{"formula": "SnGe", "sg": "Pmma, orthorhombic", "case": "at 6 GPa", "xc": "DFT (PBEsol)", "volume [Å³/atom]": 26}
{"formula": "Sn₂Nb", "sg": "I4/mmm, tetragonal", "xc": "hybrid DFT (HSE06)", "density of states within about 0.2 eV of the Fermi level [states/eV per atom]": 0.324, "mean Fermi velocity [10⁵ m/s]": 6.834}
{"formula": "Ga₂Zn₂Al₂Sr", "sg": "R3̄m, rhombohedral", "xc": "r2SCAN+SOC", "remark": "doubtful: it includes the strain energy of another functional's geometry", "formation energy [eV/atom]": -0.2}
{"formula": "MgZn2Te3", "sg": "Cmc21", "xc": "GW (G0W0 from r2SCAN)", "calculated band gap [eV]": 3.1}
{"formula": "NiCu2Si", "sg": "I4/mmm", "xc": "hybrid DFT (HSE06)", "remark": "without LO-TO splitting", "highest zone-center phonon [cm-1]": 270}
{"formula": "La3Te2S", "sg": "P-3m1", "xc": "HISS", "density of states within about 0.2 eV of the Fermi level [states/eV per atom]": 0.519, "shear modulus (Hill average) [GPa]": 29.51, "Young's modulus (Hill average) [GPa]": 77.36, "elastic constant C11 [GPa]": 106.5, "elastic constant C12 [GPa]": 38.25, "elastic constant C13 [GPa]": 59.05}
{"formula": "Tl₂SiSe₃", "sg": "P1̄, triclinic", "case": "-1.6% biaxial strain in the (001) plane", "xc": "SevenNet-0 (machine-learned potential)", "remark": "without LO-TO splitting", "highest zone-center phonon [cm-1]": 394}
{"formula": "WC-type molybdenum phosphide", "case": "+1.5% shear strain between [0001] and [11-20]", "xc": "DFT (r2SCAN)", "mean distance to the nearest neighbour [Å]": 2.438, "shortest distance from Mo to its first shell of neighbours [Å]": 2.438, "longest distance from Mo to its first shell of neighbours [Å]": 2.469}
{"formula": "Al₆CuAg", "sg": "Cmmm, orthorhombic", "xc": "DFT (r2SCAN)", "lattice constant a [Å]": 5.643, "lattice constant b [Å]": 15.64, "lattice constant c [Å]": 2.799, "density [g/cm³]": 4.481, "mean distance to the nearest neighbour [Å]": 2.717}
{"formula": "Be₂MgSe₃", "sg": "Cc, monoclinic", "xc": "optB86b-vdW", "volume [Å³/atom]": 20}
{"formula": "Zn₂Cu₂CaB", "sg": "P4/mmm, tetragonal", "xc": "vdW-DF-cx", "density of states within about 0.2 eV of the Fermi level [states/eV per atom]": 0.251}
{"formula": "AuNb₂Ti₃", "sg": "P4/mmm, tetragonal", "xc": "DFT (PBEsol)", "remark": "doubtful", "resistivity at 300 K [μΩ cm]": 68}
{"formula": "GaAgRhIr", "sg": "F4̄3m, cubic", "xc": "hybrid DFT (HSE06)", "calculated band gap [eV]": 0.0}
{"formula": "Rb₂SeBr₄", "sg": "I4/mmm, tetragonal", "case": "+1% biaxial strain in the (110) plane", "xc": "DFT (PBEsol)", "energy relative to the unstrained cell [meV/atom]": 0.422, "mean in-plane stress, positive in tension [GPa]": 0.178}
{"formula": "InAg₂Cu", "sg": "I4/mmm, tetragonal", "xc": "DFT (r2SCAN)", "density [g/cm³]": 9.693, "mean distance to the nearest neighbour [Å]": 2.852, "lattice constant a [Å]": 4.033, "lattice constant c [Å]": 8.300, "mean distance from the Cu site to its 12 nearest neighbours [Å]": 2.880}
{"formula": "CGe₂Pb₅", "sg": "I4̄2m, tetragonal", "xc": "hybrid DFT (HSE06)", "calculated band gap [eV]": 0.0}